HfTi3Si4 (Pm), W substituting for Hf, 1 in 4
functional: PBEsol
substitution energy: 1.60 eV

Pt2CuAl2 (P3m1), Ru substituting for Pt (next to 5 Al, 3 Cu and 3 Pt), 1 in 12
functional: LAK
remark: doubtful: it includes the strain energy of another functional's geometry
substitution energy: 1.45 eV

Ge2SiC (P3m1), Al substitutional on Si, substituted fraction x = 1/9
functional: PBEsol
substitution energy: 0.20 eV

fcc copper, substitutional Au, substituted fraction x = 1/27
functional: PET-MAD-S 1.6 (machine-learned potential)
substitution energy: 0.06 eV

C11b Cr2Al, Pb substitutional on Al, substituted fraction x = 1/9
functional: PBE
substitution energy: 2.53 eV

CuPt-ordered InAs0.5Sb0.5, Ge substitutional on Sb, substituted fraction x = 1/7
functional: PBEsol
substitution energy: 0.61 eV

TaNb2N3 (P-6m2), Se substituting for N (next to 6 Nb), 1 in 12
functional: PBEsol
substitution energy: 4.76 eV

Ga4Al2P5N (C2), Zn substitutional on Al, substituted fraction x = 1/6
functional: PBEsol
substitution energy: 1.57 eV

zirconium trialuminide (C2/m), Zn substitutional on Al (site 3 of 3), substituted fraction x = 1/24
functional: PBE
substitution energy: 0.20 eV

Al5PAs4 (R3m), Ge substituting for P, 1 in 4
functional: PBE
substitution energy: 2.15 eV

PtNiAl2 (I4/mmm), Au substituting for Pt, 1 in 8
functional: AM05
remark: doubtful: it includes the strain energy of another functional's geometry
substitution energy: 1.42 eV

Ta3TiC4 (Pm-3m), B substituting for C (next to 6 Ta), 1 in 16
functional: r2SCAN
substitution energy: 0.22 eV

manganese selenide (R-3m), Sb substitutional on Se, substituted fraction x = 1/14
functional: PBEsol
substitution energy: 1.93 eV

fluorite-type cobalt disilicide, Au substitutional on Co, substituted fraction x = 1/8
functional: rSCAN
remark: doubtful: it includes the strain energy of another functional's geometry
substitution energy: 1.97 eV

chalcopyrite zinc germanium arsenide, S substitutional on As, substituted fraction x = 1/16
functional: MACE-MPA-0 (machine-learned potential)
substitution energy: -0.25 eV

Hg4ZnTe5 (Cm), As substituting for Te (site 5 of 5), 1 in 15
functional: PW91
remark: doubtful: it includes the strain energy of another functional's geometry
substitution energy: 0.63 eV

boron nitride (P-6m2), O substitutional on N (site 1 of 2), substituted fraction x = 1/18
functional: rev-vdW-DF2
substitution energy: 1.35 eV

alpha-silicon nitride (P31c), S substitutional on N (site 1 of 4), substituted fraction x = 1/16
functional: LDA
remark: doubtful: it includes the strain energy of another functional's geometry
substitution energy: 5.79 eV

indium(I) bromide (Cmcm), Zn substitutional on In, substituted fraction x = 1/12
functional: PBE
remark: doubtful
substitution energy: 1.34 eV

Ge3Si3N8 (C2), Al substituting for Si (site 2 of 2), 1 in 6
functional: PBE
substitution energy: 0.75 eV

ordered GaTe0.5Se0.5 (R3m), Cd substitutional on Ga (next to 1 Ga and 3 Se), substituted fraction x = 1/14
functional: LDA
remark: doubtful: it includes the strain energy of another functional's geometry
substitution energy: 0.38 eV

TaMoS2Se2 (P3m1), P substitutional on Se (next to 3 Mo), substituted fraction x = 1/8
functional: optB88-vdW
remark: doubtful: it includes the strain energy of another functional's geometry
substitution energy: 1.21 eV

ZrSeF2 (P4/mmm), Ti substituting for Zr, 1 in 8
functional: MACE-MPA-0 (machine-learned potential)
substitution energy: 0.90 eV

Ag6InSn (P4/mmm), Hg substitutional on In, substituted fraction x = 1/4
functional: SevenNet-0 (machine-learned potential)
substitution energy: 0.25 eV